Simulation summary

r²SCAN on r²SCAN+rVV10 geometries run on clean MgO(100) slab, surface Mg atom (bonded to 5 O, and to C of the adsorbate; level with the adsorbate-free surface's top heavy atom) beside intact adsorbed AlMe3, surface coverage 0.71 nm⁻² finished: atoms-in-molecules (AIM) charge on Mg in the ground state = 1.68 e, Bader charge of Mg with the core hole (hole charge included) = 2.26 e